compound; symmetry; case; functional; remark; result
MgSe4Zn3; P-43m, cubic; tin atom occupying a selenium lattice site, an ordered alloy; r²SCAN with HSE06 band edges; the host's gap may be too narrow; "(+1/0) level relative to the valence band maximum 1.10 eV; (+1/0) level's depth below the conduction band minimum 1.53 eV; (0/-1) level relative to the valence band maximum 1.82 eV; (0/-1) level's depth below the conduction band minimum 0.82 eV"
Al(N(CH3)2)2 adsorbed on Al-terminated NiAl(100); -; -; rev-vdW-DF2; -; "smallest bond length between Al of the adsorbate and Ni of the surface 2.60 angstrom; shortest bond from adsorbate Al to surface Al 2.62 angstrom; smallest bond length between N of the adsorbate and Al of the surface 2.09 angstrom; r(Al–N) within the adsorbate 1.94 angstrom; r(C–N) within the adsorbate 1.48 angstrom"
INT2 for Si–O bond cleavage in SiF3-OSi(OH)3 (SiO2 cluster model) by aqueous OH⁻; -; "2 further explicit waters, etchant at 1 mol/L, associative path; at this point: adduct"; ωB97M-V/SMD//B3LYP-D4; -; "Wiberg bond index of the Si–O bond to the leaving group 0.57; intrinsic atomic orbital partial charge on the central silicon atom 1.95 e; partial charge on the leaving oxygen from intrinsic atomic orbital analysis -1.04 e"
the reaction Ni(EtCp)2* → Ni(EtCp)* + (EtCp)* on Ni/Si-terminated NiSi(111) precovered with 2.6 N(CH3)2 per nm²; -; 1.54 nm² cell; RPBE//rev-vdW-DF2; "a lower path may have been missed; any barrier to entering the layer is left out; only an estimate, as no saddle converged"; transition-state energy relative to the gas-phase reactant 2.07 eV
H-terminated Ge(100)-(2×1) (one H per dimer atom); -; band of the symmetric C-H stretch of CH3 bonded to C (one mode per cell) at the reacting site after the step Ge-H* + Hf(NEtMe)4 → Ge-NEtMe* + HfH(NEtMe)3, 1.3 nm² cell; rev-vdW-DF2; "not checked against measurements; the product may have lower forms"; IR intensity per cell with the field normal to the surface 1.2 km/mol
6L WS2 (AbA BcB AbA BcB CaC BcB); -; sites lettered from the bottom, anions in capitals; HSE06 on r²SCAN+rVV10 geometries; not checked against measurements; "average electrostatic potential at the atoms of layer 2 relative to those of layer 1 (layers numbered from the bottom) -41.1 mV; average electrostatic potential at the atoms of layer 3 relative to those of layer 2 (layers numbered from the bottom) 49.0 mV; average electrostatic potential at the atoms of layer 4 relative to those of layer 3 (layers numbered from the bottom) -49.4 mV; average electrostatic potential at the atoms of layer 5 relative to those of layer 4 (layers numbered from the bottom) -49.3 mV; average electrostatic potential at the atoms of layer 6 relative to those of layer 5 (layers numbered from the bottom) 41.2 mV"
Sb on Si's site near the interface of SiO2 on Si(001) (model 3); -; 1.2 Å into the amorphous SiO2 from interface 2, at a site bonded to 4 O; HSE06; "one site in one model; shallow levels aren't counted; includes a wider rearrangement of the stack"; "stable charge state q for E_F = E_V (Si) 1 e; charge state of lowest formation energy at the Si conduction band minimum -1 e"
V_N + H near the Al2O3/GaN(0001) interface; -; 0.9 Å into the GaN from interface 2, the N face, (000-1), of GaN against Al2O3; HSE06; "one site in one model; a metastable level; the passivant doesn't stay bonded at the defect; an unsure charge correction; this method missed its lab check"; "E_t − E_v (+4/+3), GaN 0.84 eV; E_t − E_v (+3/+2), GaN 0.68 eV; E_t − E_v (+2/+1), GaN 3.00 eV"
amorphous Ga-Zn mixed oxide with a molar Ga-to-Zn ratio of 5:1; -; "Ga atom (bonded to 5 O; 3.81 Å from the defect) at an O vacancy with one H 2.4 Å away (charge -1; as H on metal; the missing O was bonded to 3 Ga; the metals nearest to the vacant site are Ga at 1.5 Å, Ga at 1.7 Å, Ga at 2.1 Å, Ga at 3.1 Å and Zn at 3.4 Å)"; LAK on r²SCAN geometries; "such values missed their lab check; a learned potential made the glass; metals trap two of the electrons"; nuclear quadrupole coupling constant C_Q of ⁷¹Ga -19.6 MHz
OH-covered β-Ga2O3(010) with 5.8 terminal OH nm⁻² and 5.8 bridging OH nm⁻²; -; "band of the bend of OH bonded to two Ga (mixed with the Ga-O stretch of OH bonded to Ga; the 6th highest in wavenumber of 6 such; 2 modes per cell), 1.4 nm² cell"; r²SCAN+rVV10; noisy force constants; weight of the assigned motion in the band 56 %
V_C near the interface of SiO2 on the polar faces of 4H-SiC, model 3; -; 5.8 Å into the 4H-SiC from interface 2, the C face, (000-1), of 4H-SiC against SiO2, at a site bonded to 4 Si; HSE06; one site in one model; "integrated spin density in charge state +1 1 Bohr magnetons; nearest Si–Si spacing across the vacancy for q = +1 2.85 angstrom; largest atomic Hirshfeld spin population, on Si, charge state +1 0.18 Bohr magnetons"
amorphous InGaZnO4; -; "O atom (neighbours Ga at 1.92 Å (which has 4 O), In at 2.12 Å (5 O), Zn at 2.19 Å (4 O), In at 2.29 Å (4 O); 2.54 Å from the defect) at an O vacancy holding one H (charge -1; as H on metal; the missing O was bonded to 3 In and 1 Zn; nearest metals In at 1.7 Å, Zn at 1.7 Å, In at 2.1 Å, In at 2.5 Å and Ga at 3.6 Å)"; HSE06 on r²SCAN geometries; "such values missed their lab check; a learned potential made the glass; it may ionize in a larger cell; metals trap two of the electrons, and in HSE06 such forms are almost never as stable as charge +1"; "oxygen-17 quadrupolar coupling C_Q 3.20 MHz; EFG asymmetry parameter η 0.50"
outward diffusive transport of O at the mixed Si–Ti termination of Ti5Si3(0001); -; the most weakly bound atom of an adsorbed layer of 10.4 O atoms/nm² (5 per cell), with the others left on the surface, from its most stable site up to 2.15 Å deep to that on the surface; rev-vdW-DF2; "not checked against measurements; the saddle leads to a state with another adatom moved"; "zero-point-exclusive overall barrier height 2.63 eV; zero-point energy correction to the barrier 0 eV; pre-exp. factor (300 °C) 5.3e+12 s⁻¹"
gaseous Ga(allyl); -; name: (allyl)gallium; binary-encounter-Bethe (BEB) theory on G0W0 levels//ωB97X-D3(BJ); not checked against measurements; electron ionization (EI) cross-section peak energy 68 eV
α-Al2O3; R-3c; Ga on Al's site next to Ge on Al's site, charge 0, spin 1/2, about C3 symmetry, nucleus: Ga with 6 O at 1.90 to 2.05 Å, part of the defect, 2.79 Å from the atom with the most spin; HSE06; "this charge is never the stable one; the isotropic part lacks core polarization"; "gallium-69 hyperfine parameter along the principal axis of weakest coupling -8.17 MHz; intermediate-magnitude principal value of the ⁶⁹Ga hyperfine tensor -9.76 MHz; principal value of A(⁶⁹Ga) with the greatest magnitude -9.76 MHz"
amorphous In-Ga mixed oxide with a molar In-to-Ga ratio of 1:5; -; "Ga atom (neighbours O at 1.84, 1.92 and 2.02 Å; H at 1.58 Å; nearest metal Ga at 2.89 Å; 1.58 Å from the defect) at an O vacancy holding one H (charge -1; as H on metal; the missing O was bonded to 3 Ga; nearest metals Ga at 2.0 Å, Ga at 2.2 Å, Ga at 2.2 Å, Ga at 3.4 Å and In at 3.5 Å)"; LAK ΔSCF on r²SCAN geometries; "not checked against measurements; a learned potential made the glass; it may ionize in a larger cell; metals trap two of the electrons, and in HSE06 such forms are almost never as stable as charge +1; without the cell's charged background, about 0.2 eV higher per unit of positive charge"; E_B(Ga 2p) − ⟨E_B(Ga 2p, defect-free film)⟩ 0.00 eV
zinc-blende AsGa; -; boron–arsenic complex (B_Ga–As_Ga), charge +2, Cs symmetry, local vibrational mode: the 2nd highest of 3; RPBE at r²SCAN's lattice; -; ω_harm (64-site cell, 1 k-point) 525 cm^-1
the reaction cyclo[CCHCH(O)CHCH]* → CHCCHCHCHO* on Pt(111); -; -; rev-vdW-DF2; not checked against measurements; Δ_rE for separately adsorbed species -0.53 eV
reaction Ti(N(CH3)2)3(Cp)* → Ti(N(CH3)2)2(Cp)* + N(CH3)2* on Si/Ti-terminated C54-TiSi2(131) (axes a < b < c); -; -; r²SCAN+rVV10//rev-vdW-DF2; "the same calculation in rev-vdW-DF2 missed its lab check; an adsorbate's ring lies on the surface, and has nearly left its metal"; activation energy (E_a) relative to the adsorbed reactant state 1.04 eV
transition state for the gas-phase protolysis reaction B(CH3)3 + PH3 → CH3B(CH3)PH2 + CH4; -; singlet path; ωB97X-D3(BJ); -; "d(B–C) of the breaking bond 1.77 angstrom; bond order (Mayer) of the B–C bond undergoing cleavage 0.76; d(H–P) of the breaking bond 1.77 angstrom; bond order (Mayer) of the H–P bond undergoing cleavage 0.38; r(B–P) for the bond being formed 2.09 angstrom; Mayer bond order (MBO) of the B–P bond being formed 0.71"
Si3H8 adsorbed on Si-terminated NbSi2(10-12) precovered with 5.2 I per nm²; -; 1.53 nm² cell; rev-vdW-DF2; an adsorbed state may be short-lived; "total net Bader charge summed over the adsorbate atoms -0.06 e; change in work function due to adsorption 0.01 eV; upper end of the adsorbate's harmonic vibrational spectrum 2161 cm^-1"
Al2SiO5 (amorphous); -; reaction Si-O + H2 → Si-H + H-O of one molecule with one Si-O bond, at one 1.57 Å bond picked for a low transition state, with the attacked Si bonded to 4 O, and the leaving O to 1 Si and 1 Al at an angle of 121° to the bond, in the product; r²SCAN+rVV10; "a learned potential made the glass; the attacked bond doesn't fully break"; "distance between the attacked Si and the leaving O 1.82 angstrom; d(Si–H) between the attacked atom and the attacking atom from the molecule 1.55 angstrom; r(attacking H···transferred H) 2.46 angstrom; distance between the leaving O and the transferred H 0.98 angstrom"
HfO2(-111) (monoclinic, hydroxylated, terminal OH 2.3/nm², bridging OH 2.3/nm²); -; "band of the antisymmetric Hf-O stretch of O bonded to three Hf and Mo (mixed with the Hf-O stretch of O bonded to Hf and Mo; Mo-O stretch of O bonded to three Hf and Mo; one mode per cell) at the reacting site before the step O-MoO2Cl* + H2O → O-MoO2(OH)* + HCl (earlier: MoO2Cl2 binds at O-H and loses Cl as HCl), 1.3 nm² cell"; r²SCAN+rVV10; "not checked against measurements; less sure, as it couples to atoms that were held"; IR intensity per cell with the field normal to the surface 0.0 km/mol
a-InGaZnO (In:Ga:Zn = 1:3:2); -; Zn atom (bonded to 4 O at 1.94 to 2.04 Å), defect-free, quenched sample 8; r2SCAN; "such values missed their lab check; a learned potential made the glass"; "C_Q(⁶⁷Zn) 14.3 MHz; EFG asymmetry parameter η 0.50"
cubic GaP; -; gold interstitial defect; r2SCAN; -; "shortest Au–P bond length, q = +1 2.34 angstrom; shortest Au–P bond length, q = 0 2.27 angstrom; shortest Au–P bond length, q = -1 2.27 angstrom"
HfO2/SiO2 on Si(110); -; "O atom (bonded to 3 Hf at 2.03 to 2.29 Å; 2.4 Å from the defect's centre; 3.2 Å into the amorphous HfO2 from the SiO2/HfO2 interface nearest the channel's upper face) at an O vacancy (charge 0; 2.9 Å into the amorphous HfO2 from the SiO2/HfO2 interface nearest the channel's upper face) in a stack"; HSE06; one small model of the interface; IAO partial charge on O in the ground state -0.79 e
H in a subsurface interstice of ferromagnetic Ni(111); -; the most weakly bound atom of an adsorbed layer of 14.7 H atoms/nm² (7 per cell), with the others left on the surface, most stable site 2.15 to 4.3 Å deep; rev-vdW-DF2; -; "Δz of H from the topmost clean-surface atoms (positive outward) -2.98 angstrom; closest hydrogen–nickel contact distance 1.78 angstrom; distance from H to its nearest H neighbor in the adlayer 4.19 angstrom; net charge on hydrogen (Bader partitioning) -0.17 e; Δm_tot of the slab -3.6 Bohr magnetons"
Cl_ad on free-standing ML SnO; -; -; dielectric-dependent range-separated hybrid r²SCAN; "one charge is never the lowest in HSE06 (negative U); such values missed their lab check"; "(+1/0) level relative to the valence band maximum 2.76 eV; (+1/0) level's depth below the conduction band minimum 2.86 eV; vacuum-referenced (+1/0) charge transition level -4.29 eV; (0/-1) level relative to the valence band maximum 2.19 eV; (0/-1) level's depth below the conduction band minimum 3.43 eV; vacuum-referenced (0/-1) charge transition level -4.87 eV"
the reaction HCHO* → HCO* + H* on Ir(111) precovered with 1.9 (EtCp) per nm²; -; 1.61 nm² cell; harmonic transition-state theory on r²SCAN+rVV10//rev-vdW-DF2; "the same calculation in rev-vdW-DF2 missed its lab check on clean surfaces' barriers; the saddle is mainly another motion than the bond's breaking"; "log10 k_fwd (s⁻¹) at 200 °C 12.2; log10 k_fwd (s⁻¹) at 300 °C 12.3; log10 k_fwd (s⁻¹) at 400 °C 12.4; log10(k_rev/s⁻¹) at 300 °C, per site at unit coverages 6.8"
β-Si3N4(0001) with 6.0 NH2/nm² and 6.0 NH/nm²; -; band of the antisymmetric Si-N stretch of N bonded to Hf and two Si (one mode per cell) at the reacting site before the step N-HfCl(NH2)2* + NH3 → N-Hf(NH2)3* + HCl (earlier: HfCl4 binds at N-H and loses Cl as HCl, then NH3 replaces the grafted group's Cl with NH2, releasing HCl (twice)), 1.5 nm² cell; r²SCAN+rVV10; -; "avg. bond length (stretching bonds) 1.689 angstrom; Cartesian interatomic force constant along the bond 21.3 eV/Å²; weight of the assigned motion in the band 65 %"
O vacancy in amorphous In–Ga–Zn–O with a cation ratio In:Ga:Zn of 4:2:3; -; -; HISS; "a learned potential made the glass; not checked against measurements"; σ over sites of the lowest single-hop barrier for vacancy migration, charge +2 0.27 eV
regular Si-Si bond near the interface of SiO2 on relaxed Si0.5Ge0.5(001); -; 0.7 Å into the Si0.5Ge0.5 from interface 2, total charge 0, reaction: Si-Si + H2O → Si-OH + H-Si; r2SCAN; "one path at one site in one model; not checked against measurements"; "formation energy of the initial state from the neutral site and gas-phase H2O 0.06 eV; apparent activation energy relative to the separated neutral site and gas-phase H2O 1.81 eV; E_FS relative to neutral site + H2O(g) 0.26 eV"